Simulation summary

At the PBE level, ordered Ca2AsCl0.2Br0.8 (space group R-3m) shows an energy of formation of -1.63 eV/atom.
According to TPSS, InSrN (space group P42/mmc) (remark: doubtful: it includes the strain energy of another functional's geometry) has an energy of formation of -0.18 eV/atom.